First-principles data

When the Mg–vacancy complex (Mg_B–V_B) in hexagonal BN (experimental lattice constants, q = -2) is calculated with r²SCAN (remark: such values missed their lab check, which had only other elements), the initial-state B 1s core-level binding energy shift relative to the pristine crystal for an atom 1.8 Å from the defect center is -2.57 eV, the initial-state B 1s core-level binding energy shift relative to the pristine crystal for an atom 2.2 Å from the defect center is -1.55 eV, the initial-state B 1s core-level binding energy shift relative to the pristine crystal for an atom 2.4 Å from the defect center is -1.55 eV, the initial-state B 1s core-level binding energy shift relative to the pristine crystal for an atom 2.9 Å from the defect center is -0.49 eV, the initial-state B 1s core-level binding energy shift relative to the pristine crystal for an atom 3.1 Å from the defect center is -1.83 eV and the initial-state B 1s BE shift vs. pristine bulk (one atom at 3.6 Å from the defect center, lower-valued of 2 distinct environments there) is -2.19 eV.